RPBE//rev-vdW-DF2 run on the reaction H2O* → OH* + H* on N/Ti-terminated TiN(100) (remark: not checked against measurements) finished: ΔE of reaction with adsorbates at infinite separation = -0.17 eV
DFT (PBEsol) run on monoclinic P21/c Hf0.5Zr0.5O2 with 6.25% cation-site Er doping and 1.56% of O sites vacant for charge compensation, lattice-matched to the polar phase's (111) plane under 0% biaxial strain, own minimum-energy orientation, cation disorder from a single Hf15Zr15Er2O63 SQS (remark: not checked against measurements; the monoclinic phase is strongly distorted) finished: εr^S (static, mean) = 25.1, clamped out-of-plane static permittivity, long axis ≈55° and twofold axis ≈55° from the film normal, normal within its acute angle = 23.6, direction-averaged optical permittivity = 5.05, lowest principal static dielectric constant at constant strain = 17.9, middle eigenvalue of the static dielectric tensor at fixed strain = 24.0, maximum principal value of the clamped static dielectric tensor (constant strain) = 33.5